DFT results

## rhombohedral germanium telluride, Cu incorporated on the Ge sublattice
DD-RSH-CAM results
closest copper–tellurium distance, charge state -1: 2.61 Å
off-center displacement of Cu (charge state -1): 0.76 Å

## rhombohedral bismuth telluride, Cu incorporated on the Bi sublattice
DD-RSH-CAM results
closest copper–tellurium distance, charge state -2: 2.60 Å
off-center displacement of Cu (charge state -2): 1.22 Å